Simulation summary

amorphous InGaZnO4, O atom (bonded to 1 In, 1 Ga and 2 Zn; to 1 In, 2 Ga and 1 Zn without the defect; 3.55 Å from the defect) at interstitial H (charge +1; as a hydroxyl; nearest metals Ga at 2.5 Å, In at 2.6 Å, In at 2.7 Å, In at 2.9 Å and Ga at 2.9 Å) by HSE06 on r2SCAN geometries (remark: such values missed their lab check; a learned potential made the glass; includes a lasting rearrangement of the glass; the sign means little, as η is near 1) -> quadrupole coupling C_Q of ¹⁷O 2.61 MHz